Simulation summary

We ran transition-state theory on RPBE with r2SCAN+rVV10's prefactor on an isolated Ti adatom on strained Cu(110) (in-plane ε_xx = ε_yy = −1.5%) (remark: not checked against measurements; only a scale, as the barrier is under 3 kT) and found that its Γ_hop per path in the easiest direction at 400 °C is 1.9e+11 s⁻¹.